DFT results

compound	system	functional	remark	result
one S atom on free-standing monolayer h-BN with a divacancy	TS geometry for crossing the membrane	r2SCAN+rVV10	bonds of the sheet break open; the top is no saddle, but the path's highest minimum	substrate deformation energy 1.51 eV; net magnetic moment 0.00 Bohr magnetons
one Pd atom on free-standing monolayer 1H-MoTe2 with one Te vacancy in the upper face	at the transition state for passing through	r2SCAN+rVV10	-	energy cost of deforming the sheet 2.87 eV
Ti (single atom) / free-standing pristine 1L 1H-TaS2	at the highest point of the minimum-energy path through the sheet	rev-vdW-DF2	-	energy cost of deforming the sheet 5.33 eV
single Pd atom on free-standing monolayer 1H-WSe2 with one Se of the top layer substituted by O	at the highest point of the minimum-energy path through the sheet	r2SCAN+rVV10	-	energy cost of deforming the sheet 5.83 eV